{"compound": "K4Ag2AsP", "space_group": "C2/m", "system": "2 + 2 superlattice", "method": "PET-OMAD-S (machine-learned potential)", "shear modulus (VRH average) [GPa]": 12.75, "VRH-averaged elastic modulus E [GPa]": 32.03, "Poisson's ratio from the Hill-averaged bulk and shear moduli": 0.256, "isotropic aggregate VP [km/s]": 3.317, "transverse wave speed cT in a polycrystalline solid [km/s]": 1.899, "Debye temperature (elastic) [K]": 206.7}
{"compound": "Co1 Fe1 Ni1 Pt1", "space_group": "P4/mmm", "method": "PET-OMat-S (machine-learned potential)", "shear modulus (VRH average) [GPa]": 91.58, "VRH-averaged elastic modulus E [GPa]": 236.4, "second-order elastic constant C11 [GPa]": 280.2, "second-order elastic constant C12 [GPa]": 132.9, "second-order elastic constant C13 [GPa]": 159.7, "second-order elastic constant C33 [GPa]": 232.9}